Task: estimate the r2SCAN+U result for Rb2NpF7 in C2/c.
Answer: average QTAIM atomic volume of Rb 25.1 Å^3, average QTAIM atomic volume of Np 13.3 Å^3 and average QTAIM atomic volume of F 14.1 Å^3

Q: What does r2SCAN meta-GGA give for Ti4AuGeN2 in P-6m2?
A: The average QTAIM atomic volume of Ti is 9.4 Å^3, the average QTAIM atomic volume of Au is 23.2 Å^3, the average QTAIM atomic volume of Ge is 20.7 Å^3 and the average QTAIM atomic volume of N is 11.4 Å^3.

Task: estimate the r2SCAN meta-GGA result for antifluorite dirhodium phosphide.
Answer: average QTAIM atomic volume of Rh 15.1 Å^3 and average QTAIM atomic volume of P 11.6 Å^3

Task: estimate the r2SCAN+U result for BaCrWO6 in C2, monoclinic.
Answer: average QTAIM atomic volume of Ba 25.4 Å^3, average QTAIM atomic volume of Cr 6.9 Å^3, average QTAIM atomic volume of W 8.7 Å^3 and average QTAIM atomic volume of O 15.0 Å^3

Q: What does r2SCAN meta-GGA give for LiSr2CuAs2 in P-6m2, hexagonal?
A: The average QTAIM atomic volume of Li is 3.7 Å^3, the average QTAIM atomic volume of Sr is 19.6 Å^3, the average QTAIM atomic volume of Cu is 18.6 Å^3 and the average QTAIM atomic volume of As is 37.9 Å^3.

Task: estimate the r2SCAN meta-GGA result for K2Ga4O7 in P-31m, trigonal.
Answer: average QTAIM atomic volume of K 16.3 Å^3, average QTAIM atomic volume of Ga 7.7 Å^3 and average QTAIM atomic volume of O 13.0 Å^3

Task: estimate the r2SCAN meta-GGA result for Sr13Y6F43 in R3.
Answer: average QTAIM atomic volume of Sr 16.0 Å^3, average QTAIM atomic volume of Y 12.6 Å^3 and average QTAIM atomic volume of F 13.9 Å^3

Q: What does r2SCAN meta-GGA give for CaCd4F10 in I4/mmm, tetragonal?
A: The average QTAIM atomic volume of Ca is 11.2 Å^3, the average QTAIM atomic volume of Cd is 13.7 Å^3 and the average QTAIM atomic volume of F is 13.1 Å^3.

Q: What does r2SCAN meta-GGA give for AgNbF6 in P-31c, trigonal?
A: The average QTAIM atomic volume of Ag is 20.5 Å^3, the average QTAIM atomic volume of Nb is 8.5 Å^3 and the average QTAIM atomic volume of F is 16.2 Å^3.

Task: estimate the r2SCAN meta-GGA result for Ca4Ag5Sn3 in Cm, monoclinic.
Answer: average QTAIM atomic volume of Ca 15.0 Å^3, average QTAIM atomic volume of Ag 27.2 Å^3 and average QTAIM atomic volume of Sn 32.1 Å^3

Task: estimate the r2SCAN+rVV10 result for Fr2La6N2Te7 in C2/m, monoclinic.
Answer: average QTAIM atomic volume of Fr 47.3 Å^3, average QTAIM atomic volume of La 23.3 Å^3, average QTAIM atomic volume of N 17.2 Å^3 and average QTAIM atomic volume of Te 52.9 Å^3

Q: What does r2SCAN+rVV10 give for C22H18Cl2N2Pd in P-1?
A: The average QTAIM atomic volume of N is 11.6 Å^3, the average QTAIM atomic volume of H is 6.1 Å^3, the average QTAIM atomic volume of Pd is 19.5 Å^3, the average QTAIM atomic volume of C is 10.7 Å^3 and the average QTAIM atomic volume of Cl is 30.8 Å^3.

Task: estimate the r2SCAN meta-GGA result for Pd12Pt5Au in C2/m, monoclinic.
Answer: average QTAIM atomic volume of Pd 14.4 Å^3, average QTAIM atomic volume of Pt 16.7 Å^3 and average QTAIM atomic volume of Au 16.6 Å^3

Q: What does r2SCAN+rVV10 give for C5H7N3 in P2_12_12_1, orthorhombic?
A: The average QTAIM atomic volume of C is 9.3 Å^3, the average QTAIM atomic volume of H is 4.3 Å^3 and the average QTAIM atomic volume of N is 15.4 Å^3.

Q: What does r2SCAN meta-GGA give for Sr3ScRhO6 in R-3c?
A: The average QTAIM atomic volume of Sr is 16.0 Å^3, the average QTAIM atomic volume of Sc is 9.0 Å^3, the average QTAIM atomic volume of Rh is 11.4 Å^3 and the average QTAIM atomic volume of O is 13.5 Å^3.

Task: estimate the r2SCAN meta-GGA result for Ni2Zn3Ge in Fd-3m.
Answer: average QTAIM atomic volume of Ni 12.2 Å^3, average QTAIM atomic volume of Zn 13.2 Å^3 and average QTAIM atomic volume of Ge 13.7 Å^3